| Compound | Space group | Method | Energy of mixing ΔE_mix (reference states: RbKAgP and RbKAgAs, both in space group P21/m) [meV per atom] |
|---|---|---|---|
| monoclinic ordered RbKAgAs0.5P0.5 | Pm | r2SCAN | 0.589 |